{"compound": "rock-salt InAs", "space_group": "Fm-3m", "system": "(001)-plane biaxial strain: -1%", "method": "HISS", "wavenumber of the lowest-lying optical phonon at the Brillouin zone centre (negative if imaginary) [1/cm]": 86.68}
{"compound": "tetragonal Ag4CuAu3Bi4 intermetallic", "space_group": "I-42m", "method": "MACE-MPA-0 (machine-learned potential)", "wavenumber of the lowest-lying optical phonon at the Brillouin zone centre (negative if imaginary) [1/cm]": 13.76}
{"compound": "tetragonal ScLaRu2Sn2 intermetallic", "space_group": "P4mm", "method": "MACE-MPA-0 (machine-learned potential)", "wavenumber of the lowest-lying optical phonon at the Brillouin zone centre (negative if imaginary) [1/cm]": 75.19}
{"compound": "hexagonal chromium nitride (Cr3N)", "space_group": "P6322", "method": "PET-OMat-S (machine-learned potential)", "wavenumber of the lowest-lying optical phonon at the Brillouin zone centre (negative if imaginary) [1/cm]": 123.6}
{"compound": "15R-SiC", "system": "uniaxial strain ε = -1.6% along [11-20]", "method": "DFT-PBEsol", "wavenumber of the lowest-lying optical phonon at the Brillouin zone centre (negative if imaginary) [1/cm]": 159.7}
{"compound": "BaSrAl4", "space_group": "Imm2", "method": "DFT-PBEsol", "wavenumber of the lowest-lying optical phonon at the Brillouin zone centre (negative if imaginary) [1/cm]": 88.63, "e-ph coupling constant": 0.141, "electronic MFP λe (T = 300 K) [nm]": 19.27}
{"compound": "orthorhombic strontium lanthanum platinum germanide (SrLaPt2Ge6)", "space_group": "Amm2", "method": "DFT-r2SCAN", "wavenumber of the lowest-lying optical phonon at the Brillouin zone centre (negative if imaginary) [1/cm]": 69.82}
{"compound": "tetragonal Ta2W2Nb intermetallic", "space_group": "I4mm", "method": "DFT-HSE06", "wavenumber of the lowest-lying optical phonon at the Brillouin zone centre (negative if imaginary) [1/cm]": 63.72}
{"compound": "monoclinic HgPSeS2", "space_group": "C2/m", "method": "r2SCAN+D3(BJ)", "wavenumber of the lowest-lying optical phonon at the Brillouin zone centre (negative if imaginary) [1/cm]": -59.07}
{"compound": "monoclinic Mg2CdSc6In3 intermetallic", "space_group": "C2/m", "system": "(100)-plane biaxial strain: +1.2%", "method": "DFT-PBEsol", "wavenumber of the lowest-lying optical phonon at the Brillouin zone centre (negative if imaginary) [1/cm]": 49.04}
{"compound": "tetragonal ZnCd4S4Te", "space_group": "I-4", "method": "DFT-r2SCAN", "wavenumber of the lowest-lying optical phonon at the Brillouin zone centre (negative if imaginary) [1/cm]": 51.26}
{"compound": "tetragonal WAg2Cu intermetallic", "space_group": "P4/mmm", "method": "SG4", "wavenumber of the lowest-lying optical phonon at the Brillouin zone centre (negative if imaginary) [1/cm]": 94.34}